First-principles data

| Compound | System | Method | Remark | Radial distance R of the 3 nearest N atoms from Ba [Å] | Stretching force constant between barium and each of its 3 nearest nitrogen atoms [eV/Å²] | Interatomic distance r(Ba–N) to the 4th closest N atom [Å] | Bond-stretching force constant k between Ba and its 4th closest N atom [eV/Å²] |
|---|---|---|---|---|---|---|---|
| Ga1 N1 | point defect $\mathrm{Ba_{Ga}}$, charge -1 | HSE06 hybrid DFT | from a small supercell, whose images affect the defect strongly | 2.39 | 8.2 | 2.45 | 6.7 |